First-principles data

beta-bismuth tantalate, C_O defect (site 2 of 8), 3.12% C; r2SCAN+rVV10; net spin moment of the cell 2 μB; largest spin moment on one atom 1.142 μB
IrSn (P3̄m1, #164), Sb_Ir defect, 1 in 18; MS-PBEl; density of states within about 0.4 eV of the Fermi level 0.448 states/eV per atom
Pd4AgO8 (C2/m), (110) surface, 10.4 Å film; r2SCAN+rVV10; density of states within about 0.2 eV of the Fermi level 0.559 states/eV per atom
ScAgSn (P-6m2), (11-20) surface, 4.7 Å film; r²SCAN; mean distance to the nearest neighbour 2.923 Å; distance between the film's outermost nuclei 2.689 Å; shortest distance between two atoms 2.873 Å
PtNi₂Cu₃ (P3m1, #156); PBEsol; lowest optical phonon at the zone centre (negative if imaginary) 54.01 cm⁻¹
Sn₂PtS₆ (C2/m, #12), Cl_S defect (next to 1 Pt and 2 Sn), 1 in 18; r2SCAN+D3(BJ); substitution energy 0.24 eV
MgYZn₄ (P6/mmm, #191), neutral Mgᵢ defect, 36-atom cell; LDA; density of states within about 0.4 eV of the Fermi level 0.471 states/eV per atom
δ-Al₃Ni₂ (P3̄m1, #164), Pt_Ni defect, 1 in 12; MACE-MPA-0 (machine-learned potential); substitution energy -0.76 eV
MnCuIn₂ (P4/mmm, #123); HSE06 (remark: doubtful: it relaxed to a cell whose proportions differ from the given one's by over 8%); net moment 1.01 μB per atom
Zr₄TaN₄ (I4/m, #87), neutral Vac_Zr defect, 36-atom cell; HSE06; density of states within about 0.4 eV of the Fermi level 0.296 states/eV per atom
AlBN₂ (R3m, #160), (112̄0) surface plane, 4.3 Å film; r²SCAN; surface energy 1.82 J/m²
MgAuZn₂ (I4/mmm, #139); HSE06 (remark: doubtful: it includes the strain energy of another functional's geometry); energy of formation -0.26 eV per atom
SrAlSiN₃ (P2₁, #4), neutral Al_Sr defect, 48-atom cell, from the pure elements; LDA (remark: doubtful: it includes the strain energy of another functional's geometry); defect formation energy 2.74 eV
CdIn₂GeAs₄ (I4̄2m, #121), (100) surface plane, 6.0 Å film; PBEsol+D3 (remark: doubtful: it includes the strain energy of another functional's geometry); surface energy 1.02 J/m²
Y2Ir3GaSi4 (P-4m2), Al substituting for Ga, 1 in 4; PBEsol; substitution energy -0.50 eV
TaRu₂In (P4/mmm, #123), Zn_In defect, 1 in 8; r²SCAN; substitution energy -0.28 eV